Calculated properties

Formula & Symmetry & System & Method & Remark & Result \\
\hline
Ag & Fm-3m & Sb on Ag's site & r2SCAN & not checked against measurements & solution energy of Sb relative to bulk Sb 0.23 eV \\
Si(100)-(2×1) with one Si–OH and one Si–H on every dimer (same-side OH ordering along the row) & - & reaction O-H* + O-InMe2* → (O)2InMe* + CH4 (later ligand exchange; following O-H* + InMe3 → O-InMe2* + CH4; the grafted In is bonded to one O and one OH of the surface), A_cell = 1.18 nm² & HSE06-D3(BJ)//r2SCAN+rVV10 & not checked against measurements & energy of the separated products relative to the initial state 0.08 eV; reaction energy with the products still adsorbed -0.13 eV; gaseous product desorption energy 0.21 eV \\
SiO2 on Si(110) & - & Si atom (bonded to 4 O at 1.59 to 1.63 Å; bonded to the added O; 4.3 Å into the amorphous SiO2 from the interface) at a Si dangling bond (backed by three O) with added OH (charge 0; 4.5 Å into the amorphous SiO2 from the interface) in a stack & HSE06 & one small model of the interface & q_IAO(Si) in the ground state 1.84 e \\
chlorine-modified α-quartz SiO2(0001), obtained from the bare siloxane-terminated surface by replacing 1.4 O/nm² with 2 Cl apiece & - & reaction O(surface) + 2 HCl(g) → 2 Cl(surface) + H2O(g), 1.44 nm² slab cell & HSE06//r2SCAN+rVV10 & not checked against measurements; a rebuilt layer, which a real surface needn't reach & average reaction energy from zero to this coverage 0.11 eV; ΔEr averaged over the coverage interval starting at 0.7 nm⁻² and ending at this coverage 0.31 eV \\
gaseous Co(CO)(NO)(thf) & - & name: carbonyl(nitrosyl)(tetrahydrofuran)cobalt & PBE0-D3(BJ)//ωB97X-D3(BJ) & not checked against measurements & vertical ionization energy 6.66 eV; adiabatic ionization potential 6.43 eV; EA_ad (anion is a loosely bound fragment complex) 0.82 eV \\
gallium arsenide & F-43m & Ga-site Au at the 90° As-core Shockley partial, Burgers vector 1/6⟨112⟩, line along ⟨110⟩, glide plane (111), core structure: glide set, with the double-period reconstruction, one defect per 16.0 Å of line & HSE06 on r2SCAN geometries & the same calculation in r2SCAN missed its lab check in Si; includes the potential of a charged line, which depends on the cell & segregation energy to the dislocation with EF at VBM + 0.25 eV, sign chosen so that positive means attraction 1.15 eV; segregation energy to the dislocation with EF at VBM + 1.11 eV, sign chosen so that positive means attraction 1.32 eV \\
inward diffusion of F at the Si/Ti-terminated C54-TiSi2(131) surface & - & axes a < b < c, the most weakly bound atom of an adsorbed layer of 9.5 F atoms/nm² (7 per cell), with the others left on the surface, from its most stable site on the surface to that up to 2.15 Å deep & RPBE on rescaled rev-vdW-DF2 geometries & not checked against measurements; metastable, as a structure with a displaced host atom lies lower; the saddle leads to a state with another adatom moved & overall ΔE‡ (no ZPE correction) 3.33 eV \\
non-crystalline In-Ga oxide of metal composition In:Ga = 1:2 & - & Ga atom (bonded to 4 O; 3.13 Å from the defect) at an O vacancy (charge +2; the missing O was bonded to 2 In and 1 Ga; nearest metals In at 1.6 Å, Ga at 2.6 Å, In at 2.6 Å, Ga at 3.1 Å and Ga at 3.6 Å) & r2SCAN & such values missed their lab check; a learned potential made the glass; includes a lasting rearrangement of the glass & nuclear quadrupole coupling constant C_Q of ⁷¹Ga 25.0 MHz; EFG tensor asymmetry 0.38 \\
surface reaction SiHCl3_ad → SiHCl2_ad + Cl_ad on Si-terminated WSi2(112) (tetragonal phase) in the presence of 6.4 coadsorbed Br per nm² & - & slab cell with a surface area of 1.24 nm² & harmonic transition-state theory on r2SCAN+rVV10//rev-vdW-DF2 & the same calculation in rev-vdW-DF2 missed its lab check on clean surfaces' barriers; the layer has a lower arrangement that the search missed; the barrier may be too high, as the path starts above the reactants' lowest state; the surface itself rearranges; the layer rearranges into a higher form than its reference, and a lower one may exist & log10 of the reactive sticking coefficient at 300 °C, neglecting site blocking by the layer -20.4 \\
Si–O scission in Si(OH)F2-OH by HF2⁻(aq) & - & 3 additional explicit water molecules, 1 M etchant, associative mechanism & ωB97M-V/SMD//B3LYP-D4 & this method missed its lab check & ΔG(separated reactants → Si-O cleavage TS3) at 25 °C 20.6 kJ mol⁻¹; Gibbs free energy of the product complex relative to the separated reactants at 25 °C -24.7 kJ mol⁻¹ \\
Ni2Al3 & P-3m1 & randomly placed C atoms on Ni sites, 6.0 per 100 lattice sites, or 15% of the Ni sites & r2SCAN on PBEsol geometries & many defects may have changed form on relaxing; a cell changed shape, which a film might not allow & electronic density of states at the Fermi energy, N(EF) 0.28 states/(eV atom) \\
OH⁻(aq) with N(CH3)4⁺(aq) cleaving the Si-Si bond of SiF2-Si on an edge of a ten-atom silicon cluster capped with H modelling a (100) surface & - & extra explicit H2O: 3, etchant: 1 mol/L, preassociated, mechanism: associative & ωB97M-V/C-PCM//B3LYP-D4 & this method missed its lab check; the change with temperature is unreliable; rough, as its top isn't a saddle & log10 k (Eyring, per bond, k in s⁻¹, 80 °C, 1 M preassociated etchant) 5.4 \\
gas-phase Pt(CH3)2(CO)2 + OH → Pt(CH2)(CH3)(CO)2 + H2O abstraction transition state & - & on the S = 1/2 spin surface & ωB97X-D3(BJ) & - & magnitude of ν_imag 257 cm^-1; sum of Hirshfeld charges on the atoms of the first reactant 0.08 e; summed atomic spin populations Σρ_spin of the reactant 1 fragment 0.29 \\
the aqueous cleavage of the Si-Si bond of SiH2-SiH2 in the ring SiH2(SiH2)5 (a cluster model of amorphous silicon) by HF2⁻ & - & 3 further explicit waters, etchant at 1 mol/L, associative path & r2SCAN-D4/SMD//B3LYP-D4 & this method missed its lab check; the change with temperature is unreliable & log10 of the Eyring rate constant per bond (s⁻¹) at 80 °C and 1 M etchant -2.7 \\
a single Ga adatom on Ru(10-10) & - & - & r2SCAN+rVV10 & this method missed its lab check on metal adatoms; the slab's magnetism may be an artefact & adsorption energy referenced to the isolated gas-phase atom (negative if bound) -4.437 eV \\
CH3NH* → CH3N* + H* on η2-CuAl(001) (Al/Cu-terminated, axis convention b < c < a) & - & - & rev-vdW-DF2 & not checked against measurements & ΔE of reaction with adsorbates at infinite separation 0.68 eV \\
clean ZrN(100) surface & - & ordered monolayer of the thiol C6H6S (R-SH → RS* + ½ H2, R = phenyl) & optB88-vdW on rev-vdW-DF2 geometries & not checked against measurements; a small difference, which magnifies errors & ΔE per added molecule (3.18 → 3.82 molecules/nm², ΔE < 0 favorable) -1.7 eV; ΔE per added molecule (3.82 → 4.77 molecules/nm², ΔE < 0 favorable) -1.6 eV \\
gas-phase electron-impact dipolar dissociation of NbF5(C5H5N) to NbF4(C5H5N)⁺ + F⁻ + e⁻ & - & py: pyridine & PBE0-D3(BJ)//ωB97X-D3(BJ) & not checked against measurements & thermochemical threshold Eth(0 K) 8.76 eV \\
the reaction SiHI2* → SiI2* + H* on Si-terminated Mo3Si(110) precovered with 4.4 Cl per nm² & - & 1.35 nm² cell & optB88-vdW//rev-vdW-DF2 & the same calculation in rev-vdW-DF2 missed its lab check on clean surfaces' barriers & reverse barrier height, Eb,rev, from products at infinite separation on the surface 0.25 eV \\
amorphous In-Ga-Zn oxide (In:Ga:Zn = 3:2:1) & - & In atom (bonded to 5 O; 3.11 Å from the defect) at interstitial H (charge -1; as a hydroxyl; nearest metals Ga at 2.5 Å, In at 2.6 Å, Zn at 2.6 Å, Zn at 3.0 Å and In at 3.1 Å) & r2SCAN & such values missed their lab check, which had only other elements; a learned potential made the glass; it may ionize in a larger cell; metals trap two of the electrons, and in HSE06 such forms are almost never as stable as charge +1; includes a lasting rearrangement of the glass & C_Q(¹¹⁵In) -174 MHz; EFG tensor asymmetry 0.74 \\
the reaction CF2O* → CF2* + O* on Pt(111) & - & - & optB88-vdW//rev-vdW-DF2 & the same calculation in rev-vdW-DF2 missed its lab check & activation energy from the adsorbed reactant 1.49 eV; apparent activation energy relative to the gas-phase reactant 1.22 eV \\
non-crystalline Ga-Zn oxide of metal composition Ga:Zn = 5:1 & - & O atom (bonded to 2 Ga and 2 Zn; 3.66 Å from the defect) at an O vacancy (charge +2; the missing O was bonded to 2 Ga and 1 Zn; nearest metals Zn at 2.2 Å, Ga at 2.4 Å, Ga at 2.9 Å, Zn at 3.3 Å and Ga at 3.3 Å) & LAK on r2SCAN geometries & such values missed their lab check; a learned potential made the glass; includes a lasting rearrangement of the glass & ¹⁷O quadrupolar coupling constant C_Q -1.83 MHz \\
gaseous GaMe3(NHMe2) & - & name: (dimethylamine)trimethylgallium & binary-encounter-Bethe (BEB) theory on G0W0 levels//ωB97X-D3(BJ) & not checked against measurements & total electron-impact ionization cross section at 10 eV 0.319 Å²; total electron-impact ionization cross section at 12 eV 1.10 Å²; total electron-impact ionization cross section at 15 eV 3.32 Å²; total electron-impact ionization cross section at 20 eV 8.27 Å²; total electron-impact ionization cross section at 30 eV 15.4 Å²; total electron-impact ionization cross section at 50 eV 21.0 Å² \\
a-In–Ga–Zn–O with cation ratio In:Ga:Zn = 5:1:6 & - & O atom (bonded to 1 In, 1 Ga and 1 Zn; 3.81 Å from the defect) at an O vacancy with one H 2.7 Å away (charge -1; as H on metal; the missing O was bonded to 2 In and 2 Zn; the metals nearest to the vacant site are In at 1.7 Å, Zn at 1.9 Å, In at 2.0 Å, Zn at 2.7 Å and Ga at 3.6 Å) & r2SCAN & not checked against measurements; a learned potential made the glass; it may ionize in a larger cell; metals trap two of the electrons, and in HSE06 such forms are almost never as stable as charge +1; without the cell's charged background, about 0.2 eV higher per unit of positive charge; with the core hole its sign may differ & O 1s binding energy shift in the initial-state approximation, relative to the O mean in the pristine film -0.20 eV; O 1s binding energy shift in the initial-state approximation, relative to the same atom without the defect -0.07 eV \\
C on Si's site near the interface of SiO2 on 4H-SiC(1-100) & - & 1.3 Å into the 4H-SiC from interface 2, at a site bonded to 3 C + 1 O & TASK & one site in one model; shallow levels aren't counted & charge state of lowest formation energy for EF from Ev to Ec of 4H-SiC 0.00 e \\
the gas-phase dissociative ionization e⁻ + TeMe(NHtBu) → Te(NHtBu)⁺ + CH3 + 2 e⁻ & - & - & PBE0-D3(BJ)//ωB97X-D3(BJ) & not checked against measurements; a ground state's spin is unsure & thermochemical threshold Eth(0 K) 9.57 eV \\
pristine (-111) facet of m-HfO2 & - & N atom (bonded to N and C, and to Hf of the surface) of intact adsorbed benzotriazole, 0.76 nm⁻² coverage & PBEsol ΔSCF on r2SCAN+rVV10 geometries & its lab check passed, but had no case like this; at best metastable, as a reacted form is lower; less sure, as electrons probably drifted into a level that the hole pulls down & binding energy Eb of the nitrogen 1s level with respect to the vacuum level of the surface without adsorbates (calibrated to one measured line) 406.11 eV \\
the intermediate in the aqueous cleavage of the Al-P bond of Al(OH)2(H2O)-PH2 (a cluster model of AlP) by acid hydrolysis with H3O⁺ & - & 3 further explicit waters, etchant at 1 mol/L, hydrolysis; at this point: with the bond whole and no new group other than water on the metal & B3LYP-D4/C-PCM & - & distance between the central Al and the leaving P 2.731 angstrom \\
pristine (110) facet of Ta & - & ordered monolayer of the thiol C11H24S (R-SH → RS* + ½ H2, R = undecyl), 4.35 × 10¹⁴ molecules/cm², 1 per cell & rev-vdW-DF2 & this kind of calculation missed its lab check & monolayer height, measured from the uncoated surface's highest atom to the molecules' highest atom with H omitted 13.8 angstrom \\
amorphous InGaZnO4 & - & reaction Ga-O + NH3 → Ga-NH2 + H-O of one molecule with one Ga-O bond, at one 1.84 Å bond picked as typical, with the attacked Ga bonded to 4 O, and the leaving O to 2 Ga and 1 Zn at angles of 111° and 113° to the bond & PBE0-D3(BJ) on r2SCAN+rVV10 geometries & a learned potential made the glass; the attacked bond doesn't fully break & calculated HOMO–LUMO gap of the transition-state cell at Γ 2.83 eV; calculated cell bandgap at the Γ point after the reaction 2.91 eV \\
interstitial H in amorphous In2O3 & - & 180-atom sample no. 2 & HSE06 + transition-state theory with r2SCAN prefactors & a learned potential made the glass; the activation energy is too high, to judge by measurements & base-10 logarithm of the diffusivity prefactor D0 in cm²/s in the +1 charge state, 100–400 °C -1.3 \\
a-In–Ga–Zn–O with cation ratio In:Ga:Zn = 2:1:3 & - & In atom (bonded to 6 O; 3.15 Å from the defect) (the lower in coupling of 2 such) at interstitial H (charge -1; as a hydroxyl; nearest metals Zn at 2.5 Å, In at 2.7 Å, Zn at 2.7 Å, Zn at 2.8 Å and In at 3.1 Å) & HSE06 on r2SCAN geometries & such values missed their lab check, which had only other elements; a learned potential made the glass; metals trap two of the electrons, and in HSE06 such forms are almost never as stable as charge +1; includes a lasting rearrangement of the glass & C_Q(¹¹⁵In) 132 MHz \\